Simulation summary

We ran PBEsol on tetragonal AgCuMn2Sb2 (space group No. 115) ((001) in-plane biaxial strain of +1.5%, no out-of-plane cell relaxation) and found that its average nearest-neighbour interatomic distance is 2.730 Å, its shortest Ag–neighbor distance in the first coordination shell is 2.819 Å and its largest Ag–ligand distance in the first coordination shell is 2.905 Å.
When TiC (space group P63/mmc) (on the lattice of TiN) is calculated with PBEsol, the average nearest-neighbour interatomic distance is 2.123 Å and the average of the 6 shortest interatomic distances from the C site is 2.130 Å.